{"formula": "HfZr₂TiO₈", "sg": "Amm2, #38", "xc": "GGA-PBEsol", "formation energy [eV per atom]": -3.41}
{"formula": "potassium fluoride (KF)", "sg": "Fm3̄m, #225", "case": "uniaxial strain ∥ [001]: -1%", "xc": "revPBE+D3(BJ)", "E(ε) − E(0) [meV per atom]": 0.429, "uniaxial stress σ (positive in tension) [GPa]": -0.754}